BaSrTiRuO6 [F-43m], +1.5% uniaxial strain along [111] / PET-OMat-S (machine-learned potential) / volume 12.8 Å³ per atom
Cu4RbFr3 [Pmmm, no. 47] / r²SCAN / volume 40.0 Å³ per atom
ZnMgSr4Sb4 [Cm, no. 8] / GW (G0W0 from PBEsol) / theoretical smallest direct gap 1.261 eV
AgLaSrSe3 [C2/m, no. 12], -0.75% isotropic strain within the (010) plane / HSE06 / longest distance from Ag to its first shell of neighbours 2.775 Å / strain normal to the (010) plane 0.503 %
HgPbS2 [C2/m, no. 12] / HSE06 (remark: doubtful) / theoretical smallest direct gap 1.176 eV
Mn2C [Pnnm, no. 58] / r²SCAN / magnetic moment 1.78 μB per atom
Ga2Co3Ni3 [Pmmm, no. 47], +2.4% isotropic strain within the (001) plane / GGA-PBEsol / density of states within about 0.2 eV of the Fermi level 1.132 states/eV per atom / spin polarisation near the Fermi level -75.23 % / largest spin moment on one atom 1.449 μB / energy relative to the unstrained cell 6.846 meV/atom / mean in-plane stress, positive in tension 3.898 GPa
Rb2PdF3Cl [Amm2] / GGA-PBEsol / lowest optical phonon at the zone centre (negative if imaginary) 68.78 cm⁻¹